Calculations on SiH₃SiHSiH₃ adsorbed on the Br-precovered (6.4 nm⁻²), Si-terminated (112) surface of tetragonal WSi₂ (surface cell area 1.24 nm²) with rev-vdW-DF2 (remark: the surface itself rearranges; the layer rearranges into a higher form than its reference, and a lower one may exist; the layer has a lower arrangement that the search missed) yield a shortest bond from adsorbate Si to surface Si of 2.38 Å, a longest Si-H bond length within the adsorbate of 1.51 Å and a Si-Si bond length within the adsorbate of 2.36 Å.
Calculations on SiH₂CH₃ on NbSi₂(10-12) with Si termination and an Br precoverage of 6.5 per nm² (surface cell area 1.53 nm²) with rev-vdW-DF2 (remark: the surface itself rearranges) yield a shortest bond from adsorbate Si to surface Si of 2.46 Å, a shortest bond from adsorbate Si to surface Nb of 2.51 Å, a shortest bond from adsorbate H to surface Nb of 1.85 Å, a C-H bond length within the adsorbate of 1.10 Å, a C-Si bond length within the adsorbate of 1.87 Å and a longest Si-H bond length within the adsorbate of 1.80 Å.